Task: estimate the HSE12s+SOC result for orthorhombic La6Cu3Ni (Amm2) (+1% uniaxial strain along [010]).
Answer: calculated band gap 0.00 eV

Q: What does HSE06 give for monoclinic Sr2La2Ag2Se3S3 (Cm)?
A: The calculated band gap is 2.11 eV.

Task: estimate the r²SCAN result for trigonal Ce2O2S (P-3m1).
Answer: calculated band gap 0.00 eV

Q: What does r²SCAN+rVV10+SOC give for LaYNi4In2 (P-6m2)?
A: The calculated band gap is 0.00 eV.

Q: What does r²SCAN give for Hf3Ru2Pd (P4/mmm)?
A: The calculated band gap is 0.00 eV.

Q: What does r²SCAN+SOC give for rock-salt LuSe (Fm-3m)?
A: The calculated band gap is 0.00 eV.

Task: estimate the PBEsol+SOC result for Heusler ScCu2Ga (Fm-3m).
Answer: calculated band gap 0.00 eV

Task: estimate the HISS result for tetragonal ordered AlP0.75Sb0.25 (I-42m).
Answer: calculated band gap 2.04 eV